DFT results

interstitial F at the metastable form of the coincidence interface of Al3Sc(111) with N-terminated wurtzite AlN(000-1), one solute atom per 1.16 nm², matched at 4:13 surface cells, rotated by 13.9°, AlN strained by 3.2% and 3.2% / DFT (r2SCAN) (remark: not checked against measurements; an idealized interface, with no sites tried inside the AlN; the clean interface may be only metastable; the conductor would break within itself first; the fracture surfaces are metastable; includes a transfer of charge that parted faces wouldn't have) / free-surface segregation energy from an interstitial site in bulk Al3Sc (negative if bound) (solute on the AlN fracture surface): -0.67 eV